Calculated properties

HSE06 on r²SCAN geometries predicts that the nearest metal to an H on metal at an O vacancy holding two H (charge 0) in melt-quenched amorphous InGaZnO₄ (quench rate 270 K/ps) (remark: such values missed their lab check; a learned potential made the glass; some sites include a lasting rearrangement of the glass) has an arithmetic mean of the unsigned ⁶⁷Zn quadrupole couplings C_Q (eQV_zz/h) at 5 such zinc sites of 20.2 MHz, a lower end of the range of ⁶⁷Zn C_Q magnitudes across 5 sites occupied by zinc of 14.0 MHz, a ⁶⁷Zn NMR quadrupolar coupling magnitude abs(C_Q), highest of 5 Zn sites of 24.1 MHz, a 1σ scatter of absolute ⁶⁷Zn C_Q values over 5 sites occupied by Zn of 3.9 MHz, a mean absolute ⁷¹Ga quadrupolar coupling constant C_Q over 8 sites where that atom is Ga of 22.2 MHz and a smallest absolute ⁷¹Ga NQCC (C_Q) across 8 sites where that atom is Ga of 5.9 MHz.